Simulation summary

- ScRhSb (F-43m, no. 216): r2SCAN unscreened Drude plasma energy 4.38 eV, energy of the lowest-lying plasmon 1.33 eV, transparency window width above the plasmon energy 0.20 eV, solar-weighted absorptance of an optically thick sample 56 %, T_vis of a 10 nm film 40 %, interband ε2 averaged over 800–2500 nm 3.0
- RbKCuBr4 (P21/m, no. 11): r²SCAN+rVV10 cell volume per atom 32 A^3/atom
- ZrTiCuGa (F-43m, no. 216): r2SCAN Zr-4d N(EF) per eV per Zr atom 0.62, Ti-3d N(EF) per eV per Ti atom 0.64, Cu-3d N(EF) per eV per Cu atom 0.060, Ga-4s N(EF) per eV per Ga atom 0.007, Ga-4p N(EF) per eV per Ga atom 0.064
- Sc2Zr3Ni4 (P21/c, no. 14): r2SCAN Fermi-level density of states 0.81 per eV per atom
- La4P2SeBr (P2/m): r²SCAN+rVV10 principal component of the electric field gradient at the selenium site 1.88 ×10²¹ V/m², ηQ(Se) 0.73, principal component of the electric field gradient at the bromine site -0.77 ×10²¹ V/m², ηQ(Br) 0.86, magnitude of the Br quadrupole coupling constant 5.76 MHz, highest-frequency Br NQR line 3.21 MHz
- Ca3Al4Si2 (C2/m, no. 12): r2SCAN real part of the dielectric function at 633 nm 11, imaginary permittivity ε″ at 633 nm 17
- BiAlGeO5 (Pbam, no. 55): HSE06 calculated Eg 3.3 eV
- K2Na2HgAs2 (R-3m, no. 166): r²SCAN+rVV10 ⟨V_Bader⟩(K) 24.5 Å3, ⟨V_Bader⟩(Na) 12.8 Å3, ⟨V_Bader⟩(Hg) 48.0 Å3, ⟨V_Bader⟩(As) 52.4 Å3
- La2AuIn3 (Pmm2): r2SCAN Fermi-level density of states 0.63 per eV per atom
- K6Mn3Br14 (P3, no. 143): r²SCAN+U+rVV10 average partial charge on potassium by Bader partitioning 0.85 e, average partial charge on manganese by Bader partitioning 1.35 e, average partial charge on bromine by Bader partitioning -0.65 e
- LiZnBr3 (P21/m, no. 11): r²SCAN+rVV10 calculated smallest direct gap 4.01 eV
- PbFeO(BO3) (Pnma, no. 62): r²SCAN+U Pugh's ductility index (B/G) 1.94, longitudinal wave velocity 4.39 km/s, shear wave velocity 2.42 km/s, mean sound speed 2.70 km/s, characteristic Debye temperature Θ 345 K, lower limit of lattice thermal conductivity 0.94 W m-1 K-1